DFT results

Zr2TiSn in P4/mmm by HSE (remark: doubtful: the cell and its end members may not have kept one structure) => alloy formation enthalpy from the Pm-3m parent compounds Ti3Sn and Zr3Sn 24.28 meV/atom